Simulation summary

r2SCAN + one-dimensional multiphonon theory with HSE06 coupling predicts that the (Hf(Al)–V(N)) defect complex in wurtzite aluminum nitride (P6_3mc, #186) (net magnetization 1 μB (q = +1), 2 μB (q = 0)) (remark: other routes probably dominate; such values missed their lab check badly, and real capture can be far faster) has a direct nonradiative multiphonon electron capture cross section at T = 300 K, initial charge state +1 of 2.9e-21 cm².
r2SCAN+rVV10 gives initially bare amorphous InGaZnO4, after adsorbing 7.7 HBr per nm² (1.16 nm² cell) (remark: a rebuilt layer, which a real surface needn't reach; from a provisional projection; one patch of a glass that a learned potential made) a mean ICOHP of the intact back bonds to Ga, In, Zn before the modification (surface O bonded to 1 H of the added atoms) of -4.34 eV.
r²SCAN gives a metal with a share of the trapped electrons at an O vacancy (charge 0) in amorphous In-Zn-O with In:Zn = 2:1 (remark: such values missed their lab check, which had only other elements; a learned potential made the glass; some sites may ionize in a larger cell; some sites aren't minima in HSE06; some sites include a lasting rearrangement of the glass) a mean magnitude of the ¹¹⁵In quadrupolar coupling constant C_Q over the 3 sites coordinated by 5 O of 128 MHz.
HSE06+D3(BJ)//r2SCAN+rVV10 gives Fe/InP(110) (single adatom, bare surface) (remark: the same calculation in r2SCAN+rVV10 missed its lab check on metal adatoms; the adatom is metastable, as it's lower once it enters or rearranges the surface; it lies within the top layers, so is no ordinary adatom; D3's coefficients switch near this geometry; functionals disagree on its spin) an adatom binding energy relative to the free atom (negative = bound) of -2.009 eV.
rev-vdW-DF2 gives the band of the C-H stretch of CH3 bonded to two Si (the highest in wavenumber of 3 such; one mode per cell) at the reacting site after the step SiMe3(NMe2) → SiMe3* + NMe2* on bare (0001) facet of β-phase Si3N4 (1.5 nm² supercell) (remark: the product may have lower forms) a mean length of the bonds involved in the stretch of 1.099 Å.
DD-r2SCAN gives the (Ga(In)–V(In)) defect complex in bixbyite indium oxide (at In sites with 6 O neighbors (average 2.18 Å) and 6 O neighbors (average 2.19 Å), spin moment 1 μB in the -2 charge state and 0 μB in the -3 charge state, with the -2 charge state in a metastable structure) (remark: one charge is never the lowest (negative U); such values missed their lab check) an E_abs for electron photoemission to the conduction band from q = -3 (vertical) of 2.35 eV.
optB88-vdW//rev-vdW-DF2 predicts that the elementary step SiH(CH3)3* → SiH(CH3)2* + CH3* on Ru(0001) at an Cl precoverage of 5.9 nm⁻² (1.02 nm² surface supercell) (remark: the same calculation in rev-vdW-DF2 missed its lab check on clean surfaces' barriers; the barrier may be too high, as the path starts above the reactants' lowest state; only an estimate, as no saddle converged; the clean surface's value is doubtful) has a transition-state energy relative to that on the clean surface, both referenced to the gas phase of -0.53 eV.
ωB97X-D3(BJ) predicts that the transition state of the gas-phase protolysis Pt(CH3)3Cp + CH3CH2OH → Pt(CH3CH2O)(CH3)2Cp + CH4 (singlet path) has a modulus of the imaginary frequency ω‡ of 1315 cm^-1 and a sum of Hirshfeld charges on the atoms of the first reactant of 0.19 e.
ωB97X-D3(BJ) gives an intermediate of the gas-phase reaction RuCp2 + Si(OCH3)(OSiH3)3 → Ru(CH3O)Cp + Si(OSiH3)3(cyclo[CHCHCHCHCH]) (singlet, with both the old and the new bonds; second reactant: a molecular model of a methoxy group; surface modeled: silica) a Ru-C bond length (bond that breaks during the reaction) of 2.15 Å, a Mayer bond order of the Ru–C bond broken in the reaction of 2.23, a Si-O bond length (bond that breaks during the reaction) of 1.97 Å, a Mayer bond order of the Si–O bond broken in the reaction of 0.49, a distance between the Ru and O atoms that become bonded in the reaction of 2.14 Å and a Mayer bond order for the ruthenium–oxygen bond established in the course of the reaction of 0.32.
rev-vdW-DF2 predicts that the band of the N-C stretch of CH3 bonded to N (mixed with the N-C stretch of CH2 bonded to C and N; C-C stretch of CH3 bonded to C; the higher in wavenumber of 2 such; one mode per cell) at the reacting site after the step O-H* + Hf(NEtMe)4 → O-Hf(NEtMe)3* + HNEtMe on Si(100)-(2×1) with 0.5 ML OH and 0.5 ML H (one of each on every dimer, OH all on one side of the row) (1.2 nm² supercell) (remark: the product may have lower forms) has a harmonic frequency of 1115 cm^-1.
r²SCAN predicts that (Ca, Si) co-doped layered hexagonal AlN with 16.7% Ca and 16.7% Si on the cation sites, layers held flat (lattice-matched in plane to wurtzite (0001), biaxially strained by -2%, one SQS supercell (Al32Ca8Si8N48)) (remark: not checked against measurements) has a total energy difference with respect to the wurtzite-phase film of 568.0 meV per formula unit.
r²SCAN gives Hf on C's site in C (Fd-3m) (in its lowest form at each charge) a charge-state +1 relaxation volume, Fermi level pinned to the valence band edge of 15.9 Å^3, a V_rel (q = +1, EF = CBM) of 16.8 Å^3, a (dE_f/dε_∥)_min over orientations, (001) biaxial strain, tension positive, q = +1, EF = E_VBM of -834 meV/%, a maximum dE_f/dε over defect orientations for biaxial tensile strain in the (001) plane, q = +1, EF at the VBM of -784 meV/%, a lowest slope of formation energy vs. tensile strain among defect orientations, uniaxial stress along [110], charge +1, Fermi level at the valence band maximum of -567 meV/% and a max. dE_f/dε over orientations (uniaxial stress ∥ [110], tensile ε > 0, q = +1, EF = E_VBM) of -256 meV/%.
HSE06 gives Ti(B) in boron nitride (F-43m, #216) (charge 0, spin 1/2, about D2d symmetry, nucleus: B with 4 N at 1.56 Å, 3.62 Å from the atom with the most spin, mean of 2 alike) (remark: in a test radical the isotropic part was over 25% off the all-electron value) a ¹¹B Fermi contact term A_iso of 0.00 MHz and a ¹¹B anisotropic hyperfine constant b (A∥ = a + 2b) of 0.51 MHz.
r2SCAN ΔSCF on r2SCAN+rVV10 geometries gives an O atom (in C5HF6O2; bonded to C; accepting 2 H bonds from O) of reacted hexafluoroacetylacetone (enol) (split into C5HF6O2 (on Hf) and H (on O)) on hydroxylated m-HfO2(001) at a bridging OH coverage of 7.6 nm⁻² (adsorption density 0.95 nm⁻²) (remark: its lab check passed, but had no case like this; other products may be lower) a BE(O 1s) relative to E_vac of the surface prior to adsorption (single-line experimental calibration) of 536.91 eV, an O 1s chemical shift referenced to the substrate's own O 1s line of 1.61 eV, an initial-state contribution to the O 1s core-level shift relative to the substrate peak of 0.82 eV and a screening component of the substrate-referenced oxygen 1s binding-energy shift of 0.79 eV.
r²SCAN gives an O atom (bonded to 3 In; 3.07 Å from the defect) at an O vacancy with one H 3.3 Å away (charge -1; as H on metal; the missing O was bonded to 1 In and 2 Ga; the metals nearest to the vacant site are In at 1.5 Å, Ga at 1.7 Å, Ga at 2.7 Å, Ga at 3.5 Å and In at 3.7 Å) in amorphous In-Ga-O with In:Ga = 1:1 (remark: not checked against measurements; a learned potential made the glass; metals trap two of the electrons, and in HSE06 such forms are almost never as stable as charge +1; without the cell's charged background, about 0.2 eV higher per unit of positive charge; with the core hole its sign may differ) an O 1s XPS binding energy shift (initial-state approximation) referenced to the mean of all O sites in the defect-free film of -0.59 eV and an O 1s binding energy shift without final-state effects, relative to the same atom in the absence of the defect of 0.03 eV.
r²SCAN predicts that an O atom (bonded to 2 Ga and 1 Zn at 1.84 to 1.98 Å) in amorphous InGaZnO_x (In/Ga/Zn molar ratio 1/3/2) (melt-quench model no. 8, without defects) (remark: such values missed their lab check; a learned potential made the glass) has a C_Q(¹⁷O) of 5.65 MHz and an electric field gradient asymmetry parameter of 0.59.